Task: estimate the MACE-MPA-0 (machine-learned potential) result for a neutral Zn-on-Ni antisite in ScNi4Zn (space group F-43m) (24-atom cell, from the pure elements).
Answer: defect formation energy -0.04 eV

Task: estimate the GGA-PBEsol result for the neutral Gaᵢ defect in triclinic InGa₂As₃ (space group P1, no. 1) (36-atom cell, chemical potentials of the pure elements) (remark: doubtful).
Answer: defect formation energy 2.06 eV

Task: estimate the GGA-PBEsol result for the neutral Pt(Si) defect (6-fold site) in orthorhombic MgScPt₄Si₂ (space group Amm2, no. 38) (24-atom cell, chemical potentials of the pure elements).
Answer: defect formation energy 2.31 eV

Task: estimate the GGA-PBEsol result for a film, in (10-10) orientation, of FeB₂ (thickness ≈ 10 Å, Mn substituted for the outermost Fe).
Answer: D(E) averaged from about 0.2 eV below to about 0.2 eV above E_F 0.360 states/eV per atom, spin polarization around the Fermi energy 2.16 % and maximum atom-resolved spin moment 1.033 μ_B